DFT results

According to r2SCAN on HSE06 geometries, Ge on Al's site next to Zn on Al's site in wurtzite AlN [P63mc] (charge -1, spin 1/2, about C1 symmetry, nucleus: Al with 4 N at 1.84 to 1.90 Å, 3.21 Å from the atom with the most spin) (remark: this charge is never the stable one; the isotropic part lacks core polarization) has an isotropic component of the aluminum-27 hyperfine interaction of 22.8 MHz and a ²⁷Al anisotropic hyperfine constant b (A∥ = a + 2b) of 2.11 MHz.